Simulation summary

At the r²SCAN+rVV10 with HSE06 band edges level, a V$_{Rb}$ center in RbSb$_{2}$ [C2/m, monoclinic] (in the growth that favours it most) shows a charge-state 0 formation energy (E$_{F}$ at the VB maximum) of 0.93 eV and a charge-state -1 formation energy (E$_{F}$ at the VB maximum) of 1.01 eV.